Calculated properties

Crystal; System; Theory; Remark; Reaction Gibbs energy ΔrG at 25 °C [kJ mol⁻¹]
reaction in water from reactants SiF(OSiH3)3 and H3PO4 to products HF and Si(OSiH3)3(OP(O)(OH)2); undissociated molecules at 1 mol/L in pure water, no explicit solvent; r2SCAN-D4/SMD//B3LYP-D4; "checked against only a few measurements; the continuum hydrates HF too weakly"; 43.6
aqueous-phase reaction of In(OH)2(OIn(OH)2(H2O))(H2O) with NH3 to give In(OH)2(NH2)(H2O) and In(OH)3(H2O); undissociated molecules at 1 mol/L in pure water, no explicit solvent; PBE0-D3(BJ)/SMD//B3LYP-D4; checked against only a few measurements; -2.0
aqueous reaction with reactants CH3C(O)OOH and SiHF2(SiH3) and products CH3COOH and SiF2(OH)(SiH3); undissociated molecules at 1 mol/L in pure water, no explicit solvent; ωB97M-V/C-PCM//B3LYP-D4; checked against only a few measurements; -454.2
aq. reaction forming Sn(OH)3(OOH) plus Si(OH)4 from H2O2 plus Sn(OH)3(OSi(OH)3); undissociated molecules at 1 mol/L in pure water, no explicit solvent; LC-ωPBE-D3(BJ)/SMD//B3LYP-D4; checked against only a few measurements; 18.1